DFT results

[evGW0] beta-silver iodide in P6_3mc, No. 186, cell and ions relaxed in r2SCAN+rVV10: calculated Eg = 3.37 eV; vs observed: band gap 2.8 eV (wurtzite, 300 K)